compound  space group  functional  shear modulus [GPa]  Young's modulus [GPa]
rhombohedral Rb₂Ca(CO₃)₂  R-3m  DFT-r2SCAN  22  56